DFT results

Formula & System & Functional & Remark & ⁶⁷Zn quadrupolar coupling constant C_Q [MHz] \\
\hline
InGaZnO$_4$ in the amorphous state & Zn atom (bonded to 4 O; 2.61 Å from the defect) at interstitial H (charge -1; as H on metal; nearest metals Zn at 1.7 Å, Zn at 1.7 Å, Zn at 2.6 Å, Zn at 2.8 Å and Zn at 3.3 Å) & HSE06 on r2SCAN geometries & such values missed their lab check; a learned potential made the glass; usually not the lowest form at this charge; includes a lasting rearrangement of the glass; the sign means little, as η is near 1 & -10.7 \\